Task: estimate the HSE06 result for Ga5Al2N7 [R3m, #160].
Answer: theoretical largest gap near EF 3.502 eV and theoretical highest occupied to lowest unoccupied eigenvalue gap 3.502 eV